Compound & Space group & Theory & Result \\
\hline
V3Rh2Ir3 & Immm & r2SCAN & ρλ along the worst axis 13.0 ×10⁻¹⁶ Ω m²; current spin polarization 6 % \\
Ti2O & Cmcm, no. 63 & r2SCAN & ρλ along the worst axis 35.3 ×10⁻¹⁶ Ω m² \\
CaAg4In6 & I-42m, no. 121 & r2SCAN & ρλ along the worst axis 21.8 ×10⁻¹⁶ Ω m² \\
Sc2AlSi2 & P4/mbm & r2SCAN & ρλ along the worst axis 23.4 ×10⁻¹⁶ Ω m² \\
Ba3Mg7Au4 & C2/m, no. 12 & r2SCAN & ρλ along the worst axis 29.9 ×10⁻¹⁶ Ω m² \\
La5Ru2Pd & I4/mcm, no. 140 & r2SCAN & ρλ along the worst axis 30.2 ×10⁻¹⁶ Ω m² \\
ScMgSn & P4/nmm, no. 129 & r2SCAN & ρλ along the worst axis 44.3 ×10⁻¹⁶ Ω m² \\
ordered InTe0.75Se0.25 & P2/c, no. 13 & r2SCAN+rVV10 & ρλ along the worst axis 15.1 ×10⁻¹⁶ Ω m² \\
Ni5SiS2 & I4/mmm, no. 139 & r2SCAN+rVV10 & ρλ along the worst axis 240 ×10⁻¹⁶ Ω m² \\
YHfNi10 & Pmmm, no. 47 & r2SCAN & ρλ along the worst axis 15.1 ×10⁻¹⁶ Ω m²; current spin polarization 13 % \\
YSc2Ga & Cmcm, no. 63 & r2SCAN & ρλ along the worst axis 65.6 ×10⁻¹⁶ Ω m²; current spin polarization 35 % \\
Zr2IrGa & P2_1/m, no. 11 & r2SCAN & ρλ along the worst axis 34.3 ×10⁻¹⁶ Ω m² \\